Calculated properties

Calculations on iridium-site niobium (Nb_Ir) in Sr4IrO6 (R-3c, rhombohedral) (1 in every 4 substituted) with DFT (PBEsol) yield a net spin magnetic moment per cell of 2 μ_B and a max. atomic spin moment m_s of 0.430 μ_B.
With DFT (r2SCAN), we obtain for F substituting for O (site 4 of 4) in YLuTa2O8 (C2) (12.5% F) a net spin magnetic moment per cell of 1 μ_B and a max. atomic spin moment m_s of 0.569 μ_B.
Calculations on neutral lithium at an interstitial site (Li_i) in Sr3FeN3 (P6_3/m, hexagonal) (28-atom simulation cell) with HSEsol yield a net spin magnetic moment per cell of 0.028 μ_B and a max. atomic spin moment m_s of 2.580 μ_B.
With r2SCAN+D3(BJ)-ATM, we obtain for magnesium-site antimony (Sb_Mg) (site 3 of 3) in ordered MgS0.25Te0.75 (Pmn2_1, orthorhombic) (1 in every 16 substituted) a net spin magnetic moment per cell of 1 μ_B and a max. atomic spin moment m_s of 0.400 μ_B.
With DFT (PBEsol), we obtain for Sn substituting for Bi (12-fold site) in Ba5Bi2O2 (P4/mmm) (1 in 8) (remark: doubtful) a net spin magnetic moment per cell of 0.231 μ_B and a max. atomic spin moment m_s of 0.090 μ_B.
Calculations on vanadium-site cobalt (Co_V) in V2AlF9 (P-3m1, trigonal) (1 in every 6 substituted) with DFT (r2SCAN) (remark: doubtful: the moment doesn't fit the electron count, so bands are partly filled on this k-mesh) yield a net spin magnetic moment per cell of 12.22 μ_B and a max. atomic spin moment m_s of 2.771 μ_B.
With DFT (PBEsol), we obtain for a neutral chromium-site vacancy (V_Cr) (site 2 of 3) in TlCr5S8 (C2/m, monoclinic) (28-atom simulation cell) (remark: not the ground state; doubtful: it relaxed to a cell whose proportions differ from the given one's by over 8%) a net spin magnetic moment per cell of 24 μ_B and a max. atomic spin moment m_s of 2.645 μ_B.
With DFT (PBEsol), we obtain for oxygen-site phosphorus (P_O) (site 4 of 4) in K2ZnSi2O6 (C222_1, orthorhombic) (1 in every 24 substituted) a net spin magnetic moment per cell of 1 μ_B and a max. atomic spin moment m_s of 0.390 μ_B.
Calculations on neutral iron on the iridium site (Fe_Ir) in FeIr4Co3 (I4/mmm, tetragonal) (32-atom simulation cell) with SOGGA (remark: doubtful) yield a net spin magnetic moment per cell of 23.66 μ_B.
With DFT (r2SCAN), we obtain for vanadium-site chromium (Cr_V) in MgV2O4 (I4_1/amd, tetragonal) (1 in every 8 substituted) a net spin magnetic moment per cell of 1 μ_B and a max. atomic spin moment m_s of 2.529 μ_B.
With LAK, we obtain for a neutral magnesium-site vacancy (V_Mg) in MgIn2SnO6 (R3, rhombohedral) (40-atom simulation cell) a net spin magnetic moment per cell of 2 μ_B and a max. atomic spin moment m_s of 0.333 μ_B.
Calculations on calcium-site bismuth (Bi_Ca) in cubic pyrochlore calcium pyrotantalate (1 in every 8 substituted) with DFT (PBEsol) (remark: doubtful) yield a net spin magnetic moment per cell of 0.083 μ_B and a max. atomic spin moment m_s of 0.011 μ_B.
Calculations on oxygen-site silicon (Si_O) (site 1 of 2) in CaNi4O8 (R-3m, rhombohedral) (1 in every 16 substituted) with MGGAC (remark: doubtful: the moment doesn't fit the electron count, so bands are partly filled on this k-mesh) yield a net spin magnetic moment per cell of 8.801 μ_B and a max. atomic spin moment m_s of 1.690 μ_B.
Calculations on neutral hydrogen at an interstitial site (H_i) in Rb2KRhCl6 (P-3m1, trigonal) (30-atom simulation cell) with DFT (r2SCAN) yield a net spin magnetic moment per cell of 1 μ_B and a max. atomic spin moment m_s of 0.749 μ_B.
Calculations on Bi substituting for S (4-fold site) in Li5PS4Cl2 (Amm2) (25% Bi) with DFT (r2SCAN) (remark: doubtful) yield a net spin magnetic moment per cell of 1 μ_B.
Calculations on Ge substituting for Te in MgTe (F-43m) (1 in 16) with RS-DDH yield a net spin magnetic moment per cell of 2 μ_B and a max. atomic spin moment m_s of 0.554 μ_B.
Calculations on selenium-site chlorine (Cl_Se) (site 2 of 2) in Na2PdSe2 (Cmc2_1, orthorhombic) (doped with 8.33% chlorine) with r2SCAN+D3(BJ) yield a net spin magnetic moment per cell of 1 μ_B and a max. atomic spin moment m_s of 0.252 μ_B.
With DFT (PBEsol), we obtain for Nb substituting for Mg in MgC2 (P42/mnm) (1 in 16) a net spin magnetic moment per cell of 1 μ_B.
With DFT (PBEsol), we obtain for a substitutional niobium impurity (Nb_Si) (site 2 of 3) in open-framework elemental silicon (Si24) (1 in every 36 substituted) a net spin magnetic moment per cell of 1 μ_B and a max. atomic spin moment m_s of 0.533 μ_B.
With r2SCAN+rVV10, we obtain for a neutral barium-site vacancy (V_Ba) (site 2 of 2) in Ba3MgFe2O9 (P-3m1, trigonal) (30-atom simulation cell) (remark: doubtful: the moment doesn't fit the electron count, so bands are partly filled on this k-mesh) a net spin magnetic moment per cell of 1.044 μ_B and a max. atomic spin moment m_s of 2.236 μ_B.
With r2SCAN+rVV10, we obtain for Mg substituting for Cr (site 1 of 2) in ScVCr2O6 (R3) (1 in 8) a net spin magnetic moment per cell of 14 μ_B and a max. atomic spin moment m_s of 2.528 μ_B.
Calculations on a neutral tantalum-site vacancy (V_Ta) (site 1 of 2) in YScTa2O8 (P2, monoclinic) (24-atom simulation cell) with DFT (PBEsol) yield a net spin magnetic moment per cell of 5 μ_B and a max. atomic spin moment m_s of 0.723 μ_B.
With DFT (PBEsol), we obtain for Na substituting for Cd in CdIn2O4 (I41/amd) (1 in 4) a net spin magnetic moment per cell of 1 μ_B and a max. atomic spin moment m_s of 0.120 μ_B.
With DFT (PBEsol), we obtain for bismuth-site rhodium (Rh_Bi) in rhombohedral bismuth iron oxide (1 in every 8 substituted) a net spin magnetic moment per cell of 0.000 μ_B and a max. atomic spin moment m_s of 3.514 μ_B.
With r2SCAN+rVV10, we obtain for titanium-site zirconium (Zr_Ti) in TiClI2 (Ama2, orthorhombic) (1 in every 8 substituted) a net spin magnetic moment per cell of 6 μ_B.
With DFT (r2SCAN), we obtain for a neutral boron-site vacancy (V_B) (site 2 of 5) in LiB6C (Amm2, orthorhombic) (64-atom simulation cell) a net spin magnetic moment per cell of 1 μ_B and a max. atomic spin moment m_s of 0.281 μ_B.
With DFT (r2SCAN), we obtain for a neutral O vacancy (next to 2 Ti) in Sr3Ti2SnO9 (P-3m1) (30-atom cell) a net spin magnetic moment per cell of 1.92 μ_B and a max. atomic spin moment m_s of 0.262 μ_B.
With DFT (r2SCAN), we obtain for magnesium-site sodium (Na_Mg) in ilmenite-type magnesium metagermanate (R-3, rhombohedral) (1 in every 8 substituted) a net spin magnetic moment per cell of 1 μ_B and a max. atomic spin moment m_s of 0.111 μ_B.
With PBEsol+SOC, we obtain for a neutral magnesium-site vacancy (V_Mg) (site 2 of 4) in ordered Mg0.5Zn0.5Se (Cm, monoclinic) (32-atom simulation cell) (remark: doubtful: the moment doesn't fit the electron count, so bands are partly filled on this k-mesh) a net spin magnetic moment per cell of 1.772 μ_B, a max. atomic spin moment m_s of 0.265 μ_B and a magnitude of the largest atomic orbital magnetic moment of 0.017 μ_B.
Calculations on thallium-site lead (Pb_Tl) in a sheet of CaTlI3 (1 in every 6 substituted) with DFT (PBEsol) yield a net spin magnetic moment per cell of 1 μ_B and a max. atomic spin moment m_s of 0.406 μ_B.
With DFT (PBEsol), we obtain for iron-site chromium (Cr_Fe) in Li2FeBr4 (Cmmm, orthorhombic) (1 in every 4 substituted) (remark: doubtful: the moment doesn't fit the electron count, so bands are partly filled on this k-mesh) a net spin magnetic moment per cell of 15.12 μ_B and a max. atomic spin moment m_s of 3.416 μ_B.
With PBEsol+SOC, we obtain for copper-site vanadium in 3R beta-CuCNS (R3m, rhombohedral) (doped with 25% vanadium) a net spin magnetic moment per cell of 4 μ_B, a max. atomic spin moment m_s of 2.707 μ_B and a magnitude of the largest atomic orbital magnetic moment of 0.064 μ_B.